compound; case; method; remark; ¹¹⁵In NQCC (C_Q) [MHz]
am-InGaZnO4; In atom (bonded to 5 O at 2.12 to 2.20 Å), sample 3, generated by quenching, no defect introduced; LAK on r2SCAN geometries; "such values missed their lab check, which had only other elements; a learned potential made the glass"; 217